Computed values

Task: estimate the AM05 result for F substituting for O (site 3 of 6) in BaLaZnNbO6 (space group P1) (1 in 24).
Answer: total spin moment m<sub>s</sub> of the cell 1 Bohr magnetons and largest single-site spin moment (m<sub>max</sub>) 0.578 Bohr magnetons

Task: estimate the r2SCAN result for a neutral missing Zn atom in Y<sub>2</sub>ZnMnO<sub>6</sub> (space group C2/m, No. 12) (cell size N<sub>atoms</sub> = 40).
Answer: total spin moment m<sub>s</sub> of the cell 10 Bohr magnetons and largest single-site spin moment (m<sub>max</sub>) 2.485 Bohr magnetons

Q: What does r2SCAN give for a neutral P vacancy (site 3 of 4) in Ga3Al5P4As4 (space group R3m) (48-atom cell) (remark: doubtful: the moment doesn't fit the electron count, so bands are partly filled on this k-mesh)?
A: The total spin moment m<sub>s</sub> of the cell is 0.875 Bohr magnetons and the largest single-site spin moment (m<sub>max</sub>) is 0.097 Bohr magnetons.

Task: estimate the r2SCAN+D3(BJ) result for Ge replacing B (next to 1 F and 3 O) in BiB<sub>2</sub>O<sub>4</sub>F (space group P3<sub>2</sub>, No. 145) (1 out of 6).
Answer: total spin moment m<sub>s</sub> of the cell 1 Bohr magnetons and largest single-site spin moment (m<sub>max</sub>) 0.148 Bohr magnetons

Q: What does rVV10 give for Ca replacing vanadium (5-fold site) in V<sub>2</sub>O<sub>5</sub> (space group P-1, No. 2) (1 out of 8) (remark: doubtful: the moment doesn't fit the electron count, so bands are partly filled on this k-mesh)?
A: The total spin moment m<sub>s</sub> of the cell is 1.899 Bohr magnetons and the largest single-site spin moment (m<sub>max</sub>) is 1.056 Bohr magnetons.

Task: estimate the TPSS result for Au replacing Zn in ZnN<sub>6</sub> (space group C2, No. 5) (25% Au doping).
Answer: total spin moment m<sub>s</sub> of the cell 1 Bohr magnetons and largest single-site spin moment (m<sub>max</sub>) 0.385 Bohr magnetons

Q: What does Hartree-Fock give for As replacing P in Sr<sub>2</sub>CuP<sub>2</sub>O<sub>8</sub> (space group C2/m, No. 12) (1 out of 4) (remark: not the ground state)?
A: The total spin moment m<sub>s</sub> of the cell is 2 Bohr magnetons and the largest single-site spin moment (m<sub>max</sub>) is 0.942 Bohr magnetons.

Task: estimate the PBEsol result for a neutral missing Cd atom (site 3 of 4) in Mg<sub>2</sub>Cd<sub>4</sub>ZnSe<sub>7</sub> (space group R3m, No. 160) (cell size N<sub>atoms</sub> = 42) (remark: doubtful).
Answer: total spin moment m<sub>s</sub> of the cell 0.226 Bohr magnetons and largest single-site spin moment (m<sub>max</sub>) 0.079 Bohr magnetons

Q: What does r2SCAN give for Fe replacing Ga (site 2 of 3) in InGa<sub>5</sub>PAs<sub>5</sub> (space group P2, No. 3) (1 out of 10)?
A: The total spin moment m<sub>s</sub> of the cell is 4.996 Bohr magnetons and the largest single-site spin moment (m<sub>max</sub>) is 3.611 Bohr magnetons.

Task: estimate the HSE06 result for Sn substituting for As in CuCoAs (space group P4/nmm) (1 in 8) (remark: doubtful).
Answer: total spin moment m<sub>s</sub> of the cell 12.96 Bohr magnetons

Task: estimate the r2SCAN result for Mn replacing As in Cu<sub>3</sub>AsS<sub>4</sub> (space group Pmn2<sub>1</sub>, No. 31) (1 out of 4) (remark: doubtful: the moment doesn't fit the electron count, so bands are partly filled on this k-mesh).
Answer: total spin moment m<sub>s</sub> of the cell 2.173 Bohr magnetons and largest single-site spin moment (m<sub>max</sub>) 3.389 Bohr magnetons

Q: What does N12-SX give for Y replacing Ca in cubic perovskite RbCaH<sub>3</sub> (12.5% Y doping) (remark: doubtful)?
A: The total spin moment m<sub>s</sub> of the cell is 0.250 Bohr magnetons and the largest single-site spin moment (m<sub>max</sub>) is 0.072 Bohr magnetons.

Q: What does PBEsol+D3(BJ) give for As replacing Te (next to 3 Cd and 1 Mg) in Mg<sub>3</sub>Cd<sub>3</sub>S<sub>4</sub>Te<sub>2</sub> (space group P3m1, No. 156) (1 out of 8) (remark: doubtful: the moment doesn't fit the electron count, so bands are partly filled on this k-mesh)?
A: The total spin moment m<sub>s</sub> of the cell is 0.556 Bohr magnetons and the largest single-site spin moment (m<sub>max</sub>) is 0.213 Bohr magnetons.

Task: estimate the LDA result for Nb replacing Si in alpha-quartz SiO<sub>2</sub> (space group P3<sub>2</sub>21, No. 154) (1 out of 9).
Answer: total spin moment m<sub>s</sub> of the cell 1 Bohr magnetons

Q: What does HSE06 give for Cu replacing Ga in GaN (1 out of 18)?
A: The total spin moment m<sub>s</sub> of the cell is 2 Bohr magnetons and the largest single-site spin moment (m<sub>max</sub>) is 0.757 Bohr magnetons.

Q: What does r2SCAN+D3(BJ) give for a neutral I vacancy (site 3 of 3) in Y2I3 (space group C2/m) (30-atom cell)?
A: The total spin moment m<sub>s</sub> of the cell is 1 Bohr magnetons and the largest single-site spin moment (m<sub>max</sub>) is 0.166 Bohr magnetons.

Task: estimate the PBEsol result for Ge replacing B in CsBC<sub>4</sub>N<sub>4</sub> (space group C2/c, No. 15) (1 out of 4) (remark: doubtful: the cell isn't fully relaxed).
Answer: total spin moment m<sub>s</sub> of the cell 1 Bohr magnetons and largest single-site spin moment (m<sub>max</sub>) 0.069 Bohr magnetons

Q: What does r2SCAN give for Sb replacing Ni in Ni<sub>2</sub>GeO<sub>4</sub> (space group Fd-3m, No. 227) (1 out of 8)?
A: The total spin moment m<sub>s</sub> of the cell is 13 Bohr magnetons and the largest single-site spin moment (m<sub>max</sub>) is 1.652 Bohr magnetons.

Q: What does WC give for a neutral missing Cd atom (site 2 of 3) in Cd<sub>6</sub>S<sub>5</sub>Se (space group P31m, No. 157) (cell size N<sub>atoms</sub> = 36) (remark: doubtful: the moment doesn't fit the electron count, so bands are partly filled on this k-mesh)?
A: The total spin moment m<sub>s</sub> of the cell is 1.028 Bohr magnetons and the largest single-site spin moment (m<sub>max</sub>) is 0.191 Bohr magnetons.

Q: What does HSE06 give for Ba substituting for La in SrLa2S2F4 (space group I4/mmm) (1 in 10) (remark: doubtful)?
A: The total spin moment m<sub>s</sub> of the cell is 0.000 Bohr magnetons and the largest single-site spin moment (m<sub>max</sub>) is 0.000 Bohr magnetons.

Q: What does r2SCAN+D3(BJ) give for Bi replacing vanadium in mcbirneyite (Cu<sub>3</sub>V<sub>2</sub>O<sub>8</sub>) (1 out of 4)?
A: The total spin moment m<sub>s</sub> of the cell is 6 Bohr magnetons and the largest single-site spin moment (m<sub>max</sub>) is 0.703 Bohr magnetons.

Q: What does HSE06+D3(BJ) give for Cl replacing S (site 3 of 3) in ZrPtS<sub>3</sub>Se (space group P3m1, No. 156) (1 out of 12) (remark: doubtful)?
A: The total spin moment m<sub>s</sub> of the cell is 0.500 Bohr magnetons and the largest single-site spin moment (m<sub>max</sub>) is 0.082 Bohr magnetons.

Task: estimate the PBEsol result for a neutral missing Ba atom in BaCe<sub>2</sub>ZnS<sub>5</sub> (space group I4/mcm, No. 140) (cell size N<sub>atoms</sub> = 36).
Answer: total spin moment m<sub>s</sub> of the cell 6 Bohr magnetons and largest single-site spin moment (m<sub>max</sub>) 0.732 Bohr magnetons

Q: What does LDA give for Ga replacing Ti in LiNbO3-type MgTiO<sub>3</sub> (space group R3c, No. 161) (1 out of 8)?
A: The total spin moment m<sub>s</sub> of the cell is 1 Bohr magnetons and the largest single-site spin moment (m<sub>max</sub>) is 0.210 Bohr magnetons.

Task: estimate the PBEsol result for Bi substituting for Te (site 1 of 3) in HgZn4Te5 (space group I-4m2) (1 in 25) (remark: doubtful).
Answer: total spin moment m<sub>s</sub> of the cell 0.144 Bohr magnetons and largest single-site spin moment (m<sub>max</sub>) 0.019 Bohr magnetons

Q: What does r2SCAN give for a neutral Mn self-interstitial in Cs<sub>2</sub>SrMnBr<sub>6</sub> (space group P-3m1, No. 164) (cell size N<sub>atoms</sub> = 30)?
A: The total spin moment m<sub>s</sub> of the cell is 18 Bohr magnetons and the largest single-site spin moment (m<sub>max</sub>) is 4.603 Bohr magnetons.

Task: estimate the r2SCAN result for a neutral missing I atom (site 2 of 3) in Na<sub>4</sub>AgI<sub>5</sub> (space group R-3m, No. 166) (cell size N<sub>atoms</sub> = 30).
Answer: total spin moment m<sub>s</sub> of the cell 1 Bohr magnetons and largest single-site spin moment (m<sub>max</sub>) 0.033 Bohr magnetons

Task: estimate the r2SCAN result for a neutral missing Cr atom (4-fold site) in Cr<sub>3</sub>AgO<sub>8</sub> (space group P-1, No. 2) (cell size N<sub>atoms</sub> = 36).
Answer: total spin moment m<sub>s</sub> of the cell 5 Bohr magnetons and largest single-site spin moment (m<sub>max</sub>) 1.543 Bohr magnetons

Q: What does HSE06 give for Cl replacing Se (next to 4 Cr) in MgCr<sub>5</sub>Se<sub>8</sub> (space group I-4m2, No. 119) (1 out of 16)?
A: The total spin moment m<sub>s</sub> of the cell is 33 Bohr magnetons and the largest single-site spin moment (m<sub>max</sub>) is 4.011 Bohr magnetons.

Task: estimate the r2SCAN result for Cr replacing Co in UCoO<sub>4</sub> (space group Imma, No. 74) (1 out of 4).
Answer: total spin moment m<sub>s</sub> of the cell 13 Bohr magnetons and largest single-site spin moment (m<sub>max</sub>) 2.490 Bohr magnetons

Task: estimate the PBEsol result for O replacing N in UNCl (space group P4/nmm, No. 129) (1 out of 8).
Answer: total spin moment m<sub>s</sub> of the cell 16.97 Bohr magnetons and largest single-site spin moment (m<sub>max</sub>) 1.663 Bohr magnetons

Q: What does rVV10 give for Fe replacing Pt in 1T-PtS<sub>2</sub> (1 out of 9) (remark: doubtful: the moment doesn't fit the electron count, so bands are partly filled on this k-mesh)?
A: The total spin moment m<sub>s</sub> of the cell is 1.481 Bohr magnetons and the largest single-site spin moment (m<sub>max</sub>) is 1.230 Bohr magnetons.